| crystal | symmetry | case | experimental value | theory | remark | result |
|---|---|---|---|---|---|---|
| rhombohedral In (indium) | R-3m | - | - | PBEsol | doubtful: the k-mesh, or the interpolation on it, may be too coarse | average nearest-neighbor distance 3.158 Å; lattice parameter a 3.527 Å; cell length c 7.242 Å; mean distance between the indium site and the 6 closest atoms 3.158 Å |
| simple cubic bismuth | - | - | - | PBEsol | - | electronic density of states near the Fermi level (within about 0.2 eV) 0.534 states/eV per atom; average Fermi velocity 17.20 10⁵ m/s |
| orthorhombic Nb2O5 (niobium pentoxide) | Pmm2 | +1.6% biaxial strain in the (010) plane | - | PBEsol | - | average of the two in-plane principal stresses (tension taken as positive) 7.322 GPa |
| cubic perovskite barium titanate | - | - | bulk modulus = 200 GPa (cubic perovskite) | PBE | - | bulk elastic modulus 163 GPa |
| rock-salt lanthanum phosphide | Fm-3m | - | - | PBEsol | - | G_VRH 46.43 GPa; Hill-averaged Young's modulus 116.2 GPa; C11 180.8 GPa; C12 26.40 GPa; C44 32.61 GPa; Poisson's ratio (Voigt–Reuss–Hill average) 0.251 |
| Ba3SrZr2O8 | Amm2 | -1.5% uniaxial strain along [001] | - | PBEsol | - | average volume per atom 16.1 A^3/atom |
| orthorhombic HfO9Pb3Zr2 | Cmmm | - | - | SevenNet-0 (machine-learned potential) | - | average volume per atom 14.8 A^3/atom |
| hexagonal Tl (thallium) | P6_3/mmc | - | - | PET-OMAD-S (machine-learned potential) | without LO-TO splitting | highest Γ-point phonon frequency 80 cm^-1 |